Computed values

With EAM (force field), we obtain for CoNiCu (space group P3m1) (pressure: 4 GPa) an atomic volume of 11.0 A^3/atom. Calculations on Ta2VSiC4 (space group P3m1) (on the lattice of Ta2NbSiC4) with PBEsol+DMFT yield a largest screened d-shell local moment in the paramagnetic phase of 0.311 μ_B, a largest instantaneous d-shell magnetic moment of 1.750 μ_B and a quasiparticle mass enhancement 1/Z of 1.130.